First-principles data

compound & symmetry & system & functional & remark & result \\
\hline
indium gallium oxide (amorphous, 2 In per 1 Ga) & - & In atom (neighbours O at 2.12, 2.18, 2.26, 2.27, 2.31 and 2.37 Å; nearest metal In at 3.26 Å; 5.87 Å from the defect) at an O vacancy holding one H (charge 0; as H on metal; the missing O was bonded to 2 In and 1 Ga; nearest metals Ga at 1.9 Å, In at 2.2 Å, In at 2.3 Å, In at 3.4 Å and In at 3.5 Å) & LAK on r2SCAN geometries & a learned potential made the glass; this form is never the stable one in HSE06 & net s spin on the atom (in its PAW sphere) 0.001 electrons; net p spin on the atom (in its PAW sphere) 0.001 electrons; net d spin on the atom (in its PAW sphere) 0.000 electrons \\
elementary step CHCHCCH2O* + O* → CHCHCCHO* + OH* on Ru(10-15) & - & - & r2SCAN+rVV10//rev-vdW-DF2 & the same calculation in rev-vdW-DF2 missed its lab check & activation barrier from the separately adsorbed reactants 1.78 eV \\
gallium zinc oxide (amorphous, 5 Ga per 1 Zn) & - & Ga atom (bonded to 6 O; 3.84 Å from the defect) at an O vacancy (charge 0; the missing O was bonded to 3 Ga; nearest metals Ga at 1.6 Å, Ga at 1.6 Å, Ga at 2.3 Å, Ga at 3.3 Å and Ga at 3.7 Å) & r2SCAN & not checked against measurements; a learned potential made the glass; with the core hole its sign may differ & initial-state Ga 1s binding-energy shift (relative to its element's mean in the defect-free film) -0.22 eV; initial-state Ga 1s binding-energy shift (relative to the same atom without the defect) 0.00 eV \\
Al(CH3)Cl2 adsorbed on Al/Ir-terminated IrAl(110) & - & - & detailed balance with unit sticking on r2SCAN+rVV10//rev-vdW-DF2 & the same calculation in rev-vdW-DF2 missed its lab check on binding energies & log10 of the desorption rate constant in s⁻¹ (200 °C) -4.8; log10 of the desorption rate constant in s⁻¹ (300 °C) -1.0; log10 of the desorption rate constant in s⁻¹ (400 °C) 1.6 \\
α-cristobalite SiO2(101) with 4.9 single silanols per nm² & - & band of the bend of CH bonded to two C and Ru (mixed with the C-C stretch of CH bonded to two C and Ru; the 3rd highest in wavenumber of 5 such; 2 modes per cell) at the reacting site after the step O-H* + Ru(EtCp)(dmpd) → O-Ru(EtCp)* + Hdmpd (dmpd = 2,4-dimethylpentadienyl), 1.6 nm² cell & r2SCAN+rVV10 & such values missed their lab check in r2SCAN+rVV10; the product may have lower forms & harmonic wavenumber (intensity-weighted mean) 1214 cm-1 \\
bare Pt(111) slab & - & butylphosphonic acid adsorbed, 1.07 nm² cell & rev-vdW-DF2//r2SCAN+rVV10 & this method missed its lab check on desorption; its electronic state is in doubt & molecular adsorption energy (negative if bound) -1.27 eV \\
reaction Mo(N(CH3)2)4* → Mo(CH3NCH2)(N(CH3)2)3* + H* on Mo(110) precovered with 4.6 NH per nm² & - & 1.75 nm² cell & r2SCAN+rVV10//rev-vdW-DF2 & the same calculation in rev-vdW-DF2 missed its lab check on clean surfaces' barriers & activation barrier from the adsorbed reactant 0.45 eV; energy of the transition state relative to the gas-phase reactant -2.72 eV; energy of the transition state less that on the clean surface, both relative to the gas 1.25 eV \\
gaseous Sn(CH2Ph)Cl3 & - & name: (benzyl)trichlorotin & binary-encounter-Bethe (BEB) theory on Hartree-Fock orbitals with an ωB97M-V threshold & not checked against measurements & peak total electron-impact ionization cross section 26.5 Å²; electron energy at the peak of the ionization cross section 72 eV \\
interstitial H near the interface of amorphous HfO2 on amorphous In3GaZn2O8 & - & 0.1 Å into the amorphous HfO2 from interface 2, bonded to 1 O at charge +1, bonded to 1 Hf + 1 In at charge -1 & HSE06 & one site in one model & net spin moment (charge state +1) 0.00 μB; length of the H atom's shortest bond, to O (charge state +1) 0.961 Å; intrinsic atomic orbital (IAO) charge of the H atom (charge state +1) 0.39 e \\
bare W(110) & - & reaction Mo(CO)6 → Mo(CO)5* + CO* at a full inhibitor layer of acetylacetone (enol) (bound by Hacac → C5H7O2* + ½ H2; 2.7 per nm²), 1.48 nm² cell, gas at 10 Pa & transition-state theory on rev-vdW-DF2//r2SCAN+rVV10 & not checked against measurements; from a constrained structure, not a true saddle; other bonds change too; the inhibitors move aside, over an unknown barrier; the product can fall back, so it assumes a further step that takes 1 s; the top may be a constrained point on the way into the layer; with estimated vibrations & log10 of the net rate per site in s⁻¹, ignoring competing reactions (150 °C) -25.3; log10 of the net rate per site in s⁻¹, ignoring competing reactions (250 °C) -21.0; log10 of the net rate per site in s⁻¹, ignoring competing reactions (350 °C) -19.7 \\
one Hf atom on free-standing pristine monolayer 1H-NbS2 & - & where it lands, in a periodic sheet of 48 atoms & rev-vdW-DF2 & - & work function (on the atom's side) 5.16 eV \\
Rh(111) (clean surface) & - & surface Rh atom (bonded to 9 Rh, and to S of the adsorbate; 0.1 Å above the adsorbate-free surface's top heavy atom; one of 2 alike) beside reacted BuSH (split into C4H9S (on Rh) and H (on Rh)), coverage 1.01 per nm² & PBEsol ΔSCF on r2SCAN+rVV10 geometries & its lab check passed, but had no case like this; other products may be lower & core-level Rh 3d5/2 binding energy (from the Fermi level, calibrated to one measured line) 307.01 eV; core-level Rh 3d5/2 binding-energy shift (relative to the substrate's own line) -0.21 eV \\
gas-phase dissociative electron attachment e⁻ + MnCpF → MnCp⁻ + F & - & - & PBE0-D3(BJ)//ωB97X-D3(BJ) & not checked against measurements & thermochemical threshold energy at 0 K 4.80 eV \\
gas-phase dissociative ionization e⁻ + SnH3Ph → SnH3 + Ph⁺ + 2 e⁻ & - & - & CCSD(T)//ωB97X-D3(BJ) & not checked against measurements & thermochemical threshold energy at 0 K 11.60 eV \\
substitutional Mg at the Si site 4.2 Å below the Si-terminated (011) surface of MnP-type RhSi & - & axes b < a < c & RPBE on rescaled rev-vdW-DF2 geometries & the same calculation in rev-vdW-DF2 missed its lab check on pure metals & substitution energy (Mg taken from solid Mg, Si returned to solid Si) 1.52 eV \\
the reaction Al(CH3CH(CH2)CH3)3* + TiCpCl3* → Al(CH3CH(CH2)CH3)3Cl* + TiCpCl2* on Al-terminated γ-TiAl(110) & - & - & harmonic transition-state theory on optB88-vdW//rev-vdW-DF2 & the same calculation in rev-vdW-DF2 missed its lab check on barriers; the program warned about an electronic state; only an estimate, as no saddle converged & log10 of the backward rate constant in s⁻¹ (300 °C, per site at unit coverages) -1.5 \\
SiH2Cl2 adsorbed on chlorinated rutile TiO2(110), with 2.6 terminal Cl and 2.6 bridging Cl per nm² & - & coverage 0.87 per nm², reacted: split into SiHCl2 (on O) and H (on Cl), 1 Si-H bond opened & rev-vdW-DF2//r2SCAN+rVV10 & not checked against measurements; depends on the slab's thickness; other products may be lower & reactive adsorption energy from the gas (negative if exothermic) -0.77 eV \\
2H-WS2 & P63/mmc & Pd on W's site & DD-RSH-CAM & less sure for a partly filled d or f shell; a charge may not be stable & transition level above valence band (-1/-2) 1.42 eV; transition level below conduction band (-1/-2) 0.20 eV \\
zinc-blende InAs & F-43m & Si_i defect, charge +2, no free-carrier scattering, 1e20 defects/cm³ & r2SCAN + T-matrix and Boltzmann transport & this method missed its lab check on dopants that give free carriers; the defect's scattering is probably a little low; the host's gap nearly or wholly closes in this functional & lattice thermal conductivity at 300 K (with only the defect's force-constant change, as if it had no mass) 15.7 W/(m K) \\
InGaZnO4 & P2/m & V_Zn–W_In complex, with its cations ordered, in its lowest form at each charge & HSEsol & not checked against measurements & transition level above valence band (+2/+1) 0.27 eV; pressure coefficient of the transition level's height above the valence band (+2/+1) -23 meV/GPa; pressure coefficient of the transition level's depth below the conduction band (+2/+1) 46 meV/GPa \\
gaseous OsCl & - & name: osmium monochloride & binary-encounter-Bethe (BEB) theory on Hartree-Fock orbitals with an ωB97M-V threshold & not checked against measurements; its ionization threshold is unsure; Hartree-Fock's electronic state may differ from DFT's & total electron-impact ionization cross section at 70 eV 9.00 Å²; total electron-impact ionization cross section at 100 eV 8.63 Å²; total electron-impact ionization cross section at 200 eV 6.76 Å²; total electron-impact ionization cross section at 500 eV 3.95 Å²; total electron-impact ionization cross section at 1000 eV 2.39 Å² \\
aqueous conversion of [Zn(C4H2O4)(H2O)5] (octahedral, singlet, ligand bound by 1 carboxyl O) to [Zn(C4H2O4)(H2O)3] (trigonal bipyramidal, singlet, ligand bound by 2 carboxyl O) & - & balanced by liquid water; ligand, in any protonation state: maleate & PBE0-D3(BJ)/SMD//B3LYP-D4 with no outer waters & not checked against measurements & standard Gibbs energy change at 25 °C -4.0 kJ/mol \\
gas-phase dissociative ionization e⁻ + Ir(acac)(chd) → Ir(chd) + acac⁺ (rearranged) + 2 e⁻ & - & acac: acetylacetonato, chd: 1,3-cyclohexadiene & ωB97M-V//ωB97X-D3(BJ) & not checked against measurements & thermochemical threshold energy at 0 K 13.51 eV \\
α-quartz GeO2 & P3121 & Mg_i defect, in the growth that favours it most, with chemical potentials relative to the elements of -3.84 eV for Mg & r2SCAN with HSE06 band edges & a lower state may be missing; not checked against measurements & formation energy with Fermi level at valence band top (charge +2) -5.45 eV; formation energy with Fermi level at valence band top (charge 0) 2.48 eV; formation energy with Fermi level in mid gap 0.04 eV \\
the gas-phase dissociation SbOBr2 → SbOBr + Br & - & - & r2SCAN-D4//ωB97X-D3(BJ) & not checked against measurements & bond dissociation energy at 0 K 1.39 eV \\
amorphous 1:1:4 indium-gallium-zinc oxide & - & Zn atom (bonded to 5 O; 3.29 Å from the defect) at an O vacancy (charge 0; the missing O was bonded to 1 In, 1 Ga and 2 Zn; nearest metals Ga at 1.6 Å, Zn at 1.7 Å, In at 2.4 Å, Zn at 2.6 Å and Zn at 3.3 Å) & LAK on r2SCAN geometries & such values missed their lab check; a learned potential made the glass; the sign means little, as η is near 1 & quadrupole coupling C_Q of ⁶⁷Zn 26.6 MHz \\
diamond cubic Si & - & Ir_i defect, charge 0, spin 1/2, about Cs symmetry, nucleus: Si with 4 Si at 2.33 to 2.37 Å, 2.33 Å from the atom with the most spin & HSE06 & - & net spin on the atom (in its Voronoi cell) 0.010 electrons; net s spin on the atom (in its PAW sphere) -0.001 electrons; net p spin on the atom (in its PAW sphere) -0.005 electrons; net d spin on the atom (in its PAW sphere) 0.004 electrons \\
CH2NH(ads) → CH2(ads) + NH(ads) on mixed-terminated (Al/Sc) Al3Sc(111) & - & - & optB88-vdW//rev-vdW-DF2 & not checked against measurements & reaction energy (each species adsorbed separately) -1.18 eV \\
(-111) facet of monoclinic HfO2 hydroxylated to 2.3 terminal and 2.3 bridging OH sites per nm² & - & band of the O-H stretch of hydrogen-bonded OH bonded to two Hf (2 modes per cell) at the reacting site before the step O-H* + SiMe3(NMe2) → O-SiMe3* + HNMe2, 1.3 nm² cell & r2SCAN+rVV10 & not checked against measurements & infrared intensity (per cell, field normal to the surface) 75 km/mol \\
cubic diamond (C) & - & La_C defect & G0W0 from r2SCAN + r2SCAN relaxation energies & not converged with the cell's size; less sure for a partly filled d or f shell; the host's gap may be too narrow; not checked against measurements & transition level above valence band (+1/0) 2.48 eV; transition level above valence band (0/-1) 3.22 eV \\
Fe_2/ML-WSe2 (ML = monolayer) & - & lowest form found, unreacted with the surface & PBEsol & the same calculation in r2SCAN+rVV10 missed its lab check; rests on an intact structure that is metastable against reacting with the surface; the flat form isn't level & binding energy per atom against isolated adatoms (positive if bound) 0.26 eV; energy to detach one atom as an isolated adatom 0.52 eV; energy per atom relative to the bulk metal 3.27 eV; binding energy per atom against free atoms (positive if bound) 2.39 eV \\
post-reaction complex for the gas-phase ligand metathesis SiH2Cl2 + AlI3 → SiH2ClI + AlClI2 & - & singlet & r2SCAN-D4//ωB97X-D3(BJ) & not checked against measurements & enthalpy at 298 K relative to the separated reactants -29.7 kJ/mol \\